{"formula": "a-InGaZnO4 at a low density of 4.75 g/cm³", "case": "O atom (bonded to 1 In and 2 Ga at 1.84 to 2.28 Å), melt-quench model no. 2, without defects", "xc": "HSE06 on r2SCAN geometries", "remark": "such values missed their lab check; a learned potential made the glass", "quadrupole coupling C_Q of ¹⁷O [MHz]": 4.58}
{"formula": "the reaction Mo(CH3)* → Mo* + CH3* on Mo(321)", "xc": "RPBE//rev-vdW-DF2", "remark": "this method puts whole depositions too far uphill", "reaction energy (each species adsorbed separately) [eV]": -0.23}
{"formula": "clean c-TaN(100) with a distorted structure", "case": "O atom (bonded to C, and to Ta of the surface; O-C 1.28 Å, O-surface Ta 2.10 Å; one of 2 alike) of intact adsorbed Mo(CO)6, areal coverage of 0.65 per square nanometer", "xc": "r2SCAN ΔSCF on r2SCAN+rVV10 geometries", "remark": "its lab check passed, but had no case like this; the thin slab distorts; the surface is metastable, as it has a lower form; the slab is probably too thin, so it may be 0.4 eV off", "core-level O 1s binding energy (from the Fermi level, calibrated to one measured line) [eV]": 531.63}
{"formula": "amorphous gallium zinc oxide with an atomic Ga:Zn ratio of 1:1", "case": "O atom (neighbours Ga at 1.82 Å (which has 4 O), Zn at 1.88 Å (4 O), Zn at 1.93 Å (4 O); 2.53 Å from the defect) at an O vacancy holding two H (charge +1; as two H on metals; the missing O was bonded to 2 Ga and 1 Zn; nearest metals Ga at 2.0 Å, Zn at 2.0 Å, Ga at 2.4 Å, Zn at 3.1 Å and Ga at 3.2 Å)", "xc": "HSE06 on r2SCAN geometries", "remark": "a learned potential made the glass; the structure isn't a minimum in HSE06; this form is never the stable one in HSE06", "isotropic ¹⁷O hyperfine coupling [MHz]": -20.9, "principal ¹⁷O hyperfine value (smallest in size) [MHz]": -8.6, "principal ¹⁷O hyperfine value (middle in size) [MHz]": -8.9, "principal ¹⁷O hyperfine value (largest in size) [MHz]": -45.2}
{"formula": "Sc3MgRu2", "sg": "P4/mmm", "xc": "PBEsol + Boltzmann transport", "remark": "the same calculation in r2SCAN missed its lab check", "phonon-limited resistivity at 295 K (along a) [μΩ cm]": 13.3, "phonon-limited resistivity at 295 K (along c) [μΩ cm]": 10.5, "phonon-limited resistivity at 295 K (averaged over directions) [μΩ cm]": 12.2}
{"formula": "gaseous GeMe3(OtBu)", "case": "name: (tert-butoxy)trimethylgermane", "xc": "ωB97M-V//ωB97X-D3(BJ)", "remark": "not checked against measurements", "vertical ionization energy [eV]": 9.10, "adiabatic ionization energy [eV]": 8.57}
{"formula": "surface step CH3C(C)C(C)CH2* + O* → CH2C(C)C(C)CH2* + OH* on the (10-15) face of ruthenium", "xc": "rev-vdW-DF2", "C-H distance in the transition state (breaking bond) [Å]": 1.48, "H-O distance in the transition state (forming bond) [Å]": 1.35, "magnitude of the transition state's imaginary frequency (rigid slab) [cm-1]": 1512, "net Bader charge on the adsorbate in the transition state [e]": -1.99, "zero-point correction to the forward barrier [eV]": -0.17}
{"formula": "OC(O)CFO* on Cu(111)", "xc": "r2SCAN+rVV10//rev-vdW-DF2", "remark": "the same calculation in rev-vdW-DF2 missed its lab check", "formation energy (against H2O(g), CH4(g), HF(g) and H2(g)) [eV]": 4.38}
{"formula": "RuCl2* + H* -> RuCl* + HCl* step on the Al-terminated RuAl(100) slab", "xc": "rev-vdW-DF2", "remark": "this method puts whole depositions too far uphill", "reaction energy (each species adsorbed separately) [eV]": 1.29}
{"formula": "amorphous In-Ga-Zn oxide (In:Ga:Zn = 1:4:1)", "case": "O atom (bonded to 3 In; 2.82 Å from the defect) at an O vacancy holding two H (charge +2; as one H on metal and a hydroxyl; the missing O was bonded to 3 Ga; nearest metals Ga at 1.8 Å, Ga at 2.4 Å, Ga at 2.8 Å, Ga at 2.9 Å and Ga at 3.1 Å)", "xc": "r²SCAN", "remark": "such values missed their lab check; a learned potential made the glass", "quadrupole coupling C_Q of ¹⁷O [MHz]": 6.26, "field-gradient asymmetry η": 0.16}
{"formula": "3C-SiC", "sg": "F-43m", "case": "Ni on C's site, charge +2, Ni relaxed off the site, like an interstitial beside a vacancy, no free-carrier scattering, 1e20 defects/cm³, 300 K, relaxation-time approximation", "xc": "r2SCAN + T-matrix and Boltzmann transport", "remark": "this method missed its lab check on dopants that give free carriers; the defect's scattering is probably a little low; may not be converged in the phonon mesh", "phonon frequency (below which 50% of the heat is carried) [THz]": 1.9, "phonon mean free path (below which 50% of the heat is carried) [nm]": 3800}
{"formula": "amorphous indium zinc oxide with an atomic In:Zn ratio of 1:1", "case": "O atom (bonded to 2 In and 2 Zn; 2.78 Å from the defect) at an O vacancy holding one H (charge +1; as H on metal; the missing O was bonded to 1 In and 3 Zn; nearest metals Zn at 1.9 Å, Zn at 2.0 Å, Zn at 2.2 Å, In at 2.4 Å and Zn at 3.0 Å)", "xc": "r²SCAN", "remark": "such values missed their lab check; a learned potential made the glass", "quadrupole coupling C_Q of ¹⁷O [MHz]": -2.21, "field-gradient asymmetry η": 0.82}
{"formula": "an O dangling bond (backed by one Si) with F in place of the O near the interface of SiO2 on Si0.75Ge0.25(110) strained to Si", "case": "5.8 Å into the amorphous SiO2 from interface 1", "xc": "HISS", "remark": "one site in one model; not checked against measurements", "passivation reaction energy (negative if exothermic) exchanging atoms with F2 molecules and O2 molecules (Fermi level at mid-gap of Si0.75Ge0.25) [eV]": -2.89}
{"formula": "fluorinated (0001)-oriented alpha-phase Al2O3, fluorine areal density 15.3×10¹⁴ cm⁻²", "case": "reaction Al(OCH3)* + F* + Si(CH3)3(OCH3)(g) → Al(OCH3)2* + SiF(CH3)3(g) at a top Al atom (originally bonded to 3 O and 3 F), 1.37 nm² surface cell", "xc": "r2SCAN+rVV10", "remark": "not checked against measurements; a state may be metastable", "reaction energy of the ligand's uptake [eV]": -0.24}
{"formula": "WSi2", "sg": "I4/mmm, tetragonal", "case": "silicon vacancy at a stacking fault on the (110) plane, R = 1/4[1-11]", "xc": "r²SCAN", "remark": "not checked against measurements", "segregation energy (on the site nearest the fault plane, negative if bound) [eV]": -0.777}
{"formula": "*Al(N(CH3)2)2F → *Al(N(CH3)2)2 + *F on CoAl(110) (Al/Co termination)", "xc": "harmonic transition-state theory on optB88-vdW//rev-vdW-DF2", "remark": "the same calculation in rev-vdW-DF2 missed its lab check on barriers", "log10 of the forward rate constant in s⁻¹ (200 °C)": 3.0, "log10 of the forward rate constant in s⁻¹ (300 °C)": 4.9, "log10 of the forward rate constant in s⁻¹ (400 °C)": 6.2, "log10 of the backward rate constant in s⁻¹ (300 °C, per site at unit coverages)": 12.1, "log10 of the reaction probability per collision from the gas (300 °C)": 0.0}